DFT results

Within r²SCAN+rVV10, LaB4N5 in Pmn21 is found to have an atomic volume of 10.8 Å3/atom.

Within r2SCAN meta-GGA, ScNi (211) in No. 221 (without spin polarization) is found to have a work function Φ of 3.30 eV.

Zr in Al at 520 °C and +1 GPa was studied in PBEsol barriers and modes in the five-frequency model (remark: positive pressure is hydrostatic tension), where its log base 10 of the solute diffusivity in square centimeters per second equals -13.33.

Li3TaTe4 in P-43m was studied in HSE06 hybrid DFT, where its theoretical energy gap equals 2.43 eV.

La2RuPdGe2 in Pmmn (no spin) was studied in r²SCAN+rVV10, where its heat of formation equals -0.89 eV atom⁻¹.

Within r²SCAN+rVV10, Tl(BF4)F2 in Pnma is found to have a net spin moment of 0.00 Bohr magnetons per atom.

K2B3ON3 in P321 was studied in r²SCAN+rVV10, where its heat of formation equals -1.29 eV atom⁻¹.

Within r2SCAN meta-GGA, TbCo2P2 in No. 139 (remark: 4f moments left out; the magnetic order is undecided) is found to have a largest atomic magnetic moment of 0.86 Bohr magnetons, a saturation magnetisation μ_0M_s of 0.00 T, an unsigned degree of spin polarisation at E_F of 0.0 % and an energetic preference for ferromagnetism over the lowest-lying alternative ordering of -2 meV per magnetic atom.

Ca2HgBr6 in No. 12 was studied in rev-vdW-DF2, where its theoretical energy gap equals 2.02 eV.

Within DFT (PBE), Cu2Be in No. 140 is found to have an atomic volume of 10.6 Å3/atom.

Within DFT (PBE), tetragonal WSi2 (001) in No. 139 is found to have a specific surface energy of 2.50 J m-2.

Within r²SCAN+rVV10, Hf2TcPd in No. 225 is found to have a density of 13.42 g/cc, a cohesive energy E_c of 6.75 eV atom⁻¹ and a total density of states (TDOS) at E_F of 0.70 per eV per atom.

Hg(BF4)F in C2/c was studied in r2SCAN meta-GGA, where its electronic contribution to the dielectric constant from r2SCAN equals 2.17.

the dimerized H3CO-Si(NH)(O)-O-Si-CCH surface subjected to +2% strain was studied in VASP (PBE, half hole), where its O 1s binding energy shift equals 0.32 eV and its right-atom Si 2p core level shift equals 1.42 eV.

LaAuC in No. 12 was studied in r²SCAN+rVV10, where its theoretical energy gap equals 0.00 eV.

BaLu2NiO5 (211) in No. 127 (without spin polarization) was studied in r2SCAN meta-GGA (remark: may be polar), where its specific surface energy equals 1.61 J m-2.